Computed values

crystal & symmetry & case & theory & remark & lowest zone-center optical phonon frequency (negative if imaginary) [1/cm] \\
\hline
FeSi$_{2}$V$_{2}$ & P4/mbm & - & PET-OMat-S (machine-learned potential) & doubtful: it relaxed to a cell whose proportions differ from the given one's by over 8% & 133.8 \\
ordered Ge$_{0.75}$Si$_{0.25}$ & P2$_{1}$/m & -2% biaxial strain in the (001) plane & DFT-LDA & - & 49.72 \\
Sr2CoPd3Ga4 & P-4m2 & - & PET-OMat-S (machine-learned potential) & doubtful: it relaxed to a cell whose proportions differ from the given one's by over 8% & 60.68 \\
As$_{2}$Bi$_{2}$Ga$_{3}$In & Pmm2 & - & PET-OMat-S (machine-learned potential) & - & 37.59 \\
Sr2Cu2BiSb & P-4m2 & - & hybrid DFT (HSE06) & - & 20.43 \\
Ag$_{5}$Hg$_{4}$ & I4/mmm & - & SevenNet-0 (machine-learned potential) & - & 31.18 \\
Hf$_{2}$SSe$_{5}$Sn & P3m1 & - & PET-OMAD-S+D3(BJ) (machine-learned potential) & - & 25.49 \\
FePd4Ni4 & C2/m & - & EAM (force field) & - & 76.66 \\
As$_{10}$Fe$_{4}$O$_{22}$Pb & P$\bar{1}$ & - & rVV10 & not the ground state & 36.14 \\
Au4Sn3Sb & I4/mmm & - & PET-OMat-S (machine-learned potential) & - & 12.13 \\
BeCu$_{3}$O$_{4}$ & P$\bar{4}$3m & - & hybrid DFT (HSE06) & - & -139.4 \\
Pt$_{3}$Sb$_{4}$Sr$_{2}$ & P$\bar{4}$m2 & - & PET-OMat-S (machine-learned potential) & - & -55.11 \\